DFT results

With HSE, we obtain for an interstitial palladium atom (Pdᵢ) in alpha-BeO a Pd–Be nearest-neighbour bond length for charge -4 of 1.97 angstrom.